A scandium dopant on a tin site in rutile SnO<sub>2</sub> (charge -1) was studied in HSE06, where its on-site force constant of Sc along the softest direction equals 12.4 eV/Å², its intermediate principal on-site spring constant k<sub>mid</sub> of scandium equals 15.8 eV/Å² and its on-site force constant of Sc along the stiffest direction equals 20.9 eV/Å².

Within r2SCAN, substitutional scandium in diamond (C) (charge +1) (remark: rough, as its electronic state depends on the k-points) is found to have an on-site force constant of Sc along the softest direction of 15.9 eV/Å², an intermediate principal on-site spring constant k<sub>mid</sub> of scandium of 30.8 eV/Å² and an on-site force constant of Sc along the stiffest direction of 59.6 eV/Å².

A scandium dopant on a zinc site in zinc indium gallium oxide (ZnInGaO<sub>4</sub>) (space group R3m, #160) (ordered model, charge +1) was studied in HSE06, where its on-site force constant of Sc along the softest direction equals 18.7 eV/Å², its intermediate principal on-site spring constant k<sub>mid</sub> of scandium equals 20.9 eV/Å² and its on-site force constant of Sc along the stiffest direction equals 20.9 eV/Å².

Within r2SCAN, Sc on In's site in bixbyite In2O3 (space group Ia-3) (C2-symmetric In site, neutral) is found to have an on-site force constant of Sc along the softest direction of 13.2 eV/Å², an intermediate principal on-site spring constant k<sub>mid</sub> of scandium of 15.3 eV/Å² and an on-site force constant of Sc along the stiffest direction of 16.0 eV/Å².

Sc on Al's site in α-Al2O3 (space group R-3c) (neutral) was studied in HSE06, where its on-site force constant of Sc along the softest direction equals 21.0 eV/Å², its intermediate principal on-site spring constant k<sub>mid</sub> of scandium equals 27.1 eV/Å² and its on-site force constant of Sc along the stiffest direction equals 27.1 eV/Å².